crystal & space group & functional & remark & ΔE_mix vs. Im-3m Ta and Im-3m Ag [meV atom⁻¹] \\
\hline
TaAg3 & P4/mmm & r²SCAN & doubtful: the cell and its end members may not have kept one structure & 388.7 \\